Calculated properties

NbRh2Zn in I4/mmm, (100) surface, 8.1 Å film; optB88-vdW; mean density of states in a window of roughly ±0.2 eV centred on E_F 0.872 states/eV per atom